DFT results

At the r2SCAN+D4 level, MoO2S [Amm2] shows a formation energy ΔE_cp relative to the most competing phases of 287 meV/atom.